DFT results

a regular O atom (as a self-trapping site) near the interface of amorphous HfO2 on amorphous In3GaZn2O8, 5.3 Å into the amorphous HfO2 from interface 2, at a site bonded to 2 Hf | HISS (remark: one site in one model; shallow levels aren't counted; the carrier is trapped on other atoms nearby) | equilibrium charge state for EF = E_VBM of a-In₃GaZn₂O₈ 1 e | q(EF = E_CBM), a-In₃GaZn₂O₈ 0.00 e
an O vacancy near the interface of amorphous Al2O3 on amorphous In3GaZn2O8, 2.6 Å into the amorphous In3GaZn2O8 from interface 1 | HISS (remark: one site in one model; shallow levels aren't counted; the defect moves or rebonds away from this site; a lower structure may be missing) | equilibrium charge state for EF = E_VBM of a-In₃GaZn₂O₈ 2 e | q(EF = E_CBM), a-In₃GaZn₂O₈ 0.00 e